First-principles data

Rb2PbCl4 (C2/m) / BEEF-vdW / calculated minimum vertical band gap: 3.598 eV
PbSnTe2 (P21/m) / AK13 / calculated minimum vertical band gap: 0.818 eV
HfRuCl6 (P-31m) / HSE / calculated minimum vertical band gap: 3.129 eV
In2Al4AsPSb4 (Cm) / HSE / calculated minimum vertical band gap: 0.339 eV
In2Si2O7 (C2/m), -4.5% biaxial strain in the (010) plane, other dimensions held / r²SCAN / calculated minimum vertical band gap: 4.205 eV
NaLiSc2S4 (P3m1), under biaxial strain of -1.5% in the (0001) plane / HSE / calculated minimum vertical band gap: 3.483 eV / harmonic average of the effective mass of holes over crystal directions: 0.499 m_0 / strain-induced change in total energy: 4.436 meV per atom / average in-plane stress (tensile positive): -2.405 GPa
Pb2CdS2Se (Imm2) / DD-r2SCANH+SOC / calculated minimum vertical band gap: 1.072 eV
CsRbTeSe (P3m1) / sX-LDA / calculated minimum vertical band gap: 1.591 eV
ZrHf2SeS5 (Cm) / HSE12 / calculated minimum vertical band gap: 2.575 eV
C4HClN2S2 (P2_1/c), at a pressure of 1.5 GPa / LAK / calculated minimum vertical band gap: 1.704 eV
SnGeSe2 (Pmn2_1), uniaxial strain ε = +0.5% along [100] / LDA / calculated minimum vertical band gap: 0.891 eV
Mg4ZnSe5 (R3m) / HSE / calculated minimum vertical band gap: 3.054 eV
HfPtSnS6 (Cm) / r2SCAN+D3(BJ) / calculated minimum vertical band gap: 1.649 eV
GePtS3Se (Pm) / SCAN+rVV10 / calculated minimum vertical band gap: 1.336 eV
MgCdZn2S4 (R3m), under biaxial strain of +1.5% in the (0001) plane / HSE / calculated minimum vertical band gap: 2.788 eV
Zr5SSe9 (P3m1), at a pressure of 1.5 GPa / HISS / calculated minimum vertical band gap: 1.951 eV
Cd3Pb4S3Se4 (R3m) / HSE / calculated minimum vertical band gap: 1.224 eV
NaGaAsH (P63mc), on the lattice of NaGaPH / SCAN / calculated minimum vertical band gap: 2.193 eV
NaMgSb (P4/nmm), uniaxial strain ε = -2% along [110] / HSE06@PBE / calculated minimum vertical band gap: 1.746 eV
Pb3SeTe2 (I4/mmm), at 3 GPa / LC-ωPBE / calculated minimum vertical band gap: 4.534 eV
Li4Ba2SrCaP4 (C2/m), uniaxial strain ε = +0.75% along [100] / HSE / calculated minimum vertical band gap: 1.684 eV / strain-induced change in total energy: 0.218 meV per atom / uniaxial stress σ (positive in tension): 0.463 GPa
Cs2SiH6 (Fm-3m), -2% uniaxial strain along [001] / HSE / calculated minimum vertical band gap: 3.767 eV / strain-induced change in total energy: 0.545 meV per atom / uniaxial stress σ (positive in tension): -0.438 GPa
Cs4RbAuO2Te (P4/mmm), on the lattice of Cs4RbAuO2Se / HSE / calculated minimum vertical band gap: 2.335 eV
PbS3 (P2_1/m), at a pressure of 1.5 GPa / TASK / calculated minimum vertical band gap: 0.461 eV
AgAl3Bi2Se2 (P-4m2), at a pressure of 3 GPa / HSE / calculated minimum vertical band gap: 0.559 eV
PbGa2Se2Te2 (Cccm) / HSE / calculated minimum vertical band gap: 1.983 eV / harmonic average of the effective mass of holes over crystal directions: 0.472 m_0
Ge3AsO4F3 (R3) / HSE / calculated minimum vertical band gap: 5.302 eV
delafossite YCuO2 (R-3m) / QSGW / calculated minimum vertical band gap: 5.567 eV
Sr3GeH2 (Cmcm), at the lattice parameters of Sr3PbH2 / HSE / calculated minimum vertical band gap: 0.523 eV
Sr2LaTaO6 (R-3) / HSE / calculated minimum vertical band gap: 5.469 eV / median ħω of optical transitions: 10.22 eV
BaSrAl4S8 (C222), +2% equibiaxial strain in (100), other strain components zero / HSE / calculated minimum vertical band gap: 4.887 eV / strain-induced change in total energy: 4.393 meV per atom / average in-plane stress (tensile positive): 1.362 GPa
C4H6N6O3 (C2/c), at a pressure of 4 GPa / HSE06+D3 / calculated minimum vertical band gap: 3.479 eV